formula & space group & case & theory & remark & result \\
\hline
Co(CH3NC(CH3)NCH2)(Me-amd) adsorbed on Co/Si-terminated CoSi2(110) & - & Me-amd: N,N'-dimethylacetamidinate & rev-vdW-DF2 & - & minimum adsorbate–surface Co–Si distance 2.35 Å; shortest bond from adsorbate Co to surface Co 2.58 Å; minimum adsorbate–surface C–Si distance 1.95 Å; minimum adsorbate–surface N–Si distance 1.89 Å; minimum adsorbate–surface N–Co distance 2.00 Å; max. Co-N bond length (adsorbate) 2.04 Å \\
SiCl3 adsorbed on Ni-terminated δ-Ni2Si(100) (axes b < a < c) precovered with 7.6 O per nm² & - & A = 1.05 nm² & optB88-vdW//rev-vdW-DF2 & the same calculation in rev-vdW-DF2 missed its lab check on clean surfaces; the surface itself rearranges; the layer rearranges into a higher form than its reference, and a lower one may exist; the layer has a lower arrangement that the search missed; may include a further rebuilding of the surface & formation energy relative to HCl(g), SiH4(g) and H2(g) -3.78 eV; adsorption energy penalty vs. the clean surface (positive = weaker binding) 0.26 eV \\
the gas-phase dissociation Sb(NCO)3 → Sb(NCO)2 + NCO & - & - & B2GP-PLYP-D3(BJ)//ωB97X-D3(BJ) & not checked against measurements & bond dissociation energy D_0 3.50 eV \\
amorphous In-Ga oxide (In:Ga = 1:5) & - & O atom (bonded to 3 Ga; 2.87 Å from the defect) at an O vacancy (charge +2; the missing O was bonded to 3 Ga; nearest metals Ga at 2.2 Å, Ga at 2.6 Å, Ga at 2.9 Å, Ga at 3.1 Å and Ga at 3.1 Å) & DFT-r2SCAN & not checked against measurements; a learned potential made the glass; without the cell's charged background, about 0.2 eV higher per unit of positive charge; with the core hole its sign may differ & initial-state O 1s core-level binding energy shift relative to the O average in the defect-free film 0.39 eV; initial-state O 1s core-level binding energy shift relative to the same atom in the defect-free structure 0.28 eV \\
As on Ga's site in free-standing monolayer GaSe & - & - & DFT-HSE06 & an unsure charge correction; a charge is only barely stable; such values missed their lab check & transition level ε(−1/−2) measured from the VBM 2.77 eV; transition level ε(−1/−2) measured down from the CBM 0.07 eV; absolute (-1/-2) transition level (vacuum level = 0) -3.54 eV \\
Al(C2H5)(CH3)* → Al(CH3)* + C2H5* on D0₂₃ ZrAl3(110) (Al-terminated) & - & - & rev-vdW-DF2 & this method puts whole depositions too far uphill & reaction energy for separately adsorbed reactants and products -0.19 eV \\
tantalum nitride (TaN) & P-62m & ε structure, shear loading along [0001] on (01-10), remaining stress components relaxed to zero & DFT-PBEsol & not checked against measurements; in r2SCAN an instability sets in before the peak & shear strain (engineering) at peak stress 24.5 % \\
*MoOCl4 → *MoCl4 + *O on Mo(110) predosed with aluminum to 14.3 atoms nm⁻² & - & A = 1.12 nm² & r²SCAN+rVV10//rev-vdW-DF2 & the same calculation in rev-vdW-DF2 missed its lab check on clean surfaces' barriers; it may split as it lands; the saddle has no imaginary mode on a rigid slab & activation energy from the adsorbed reactant 0.58 eV \\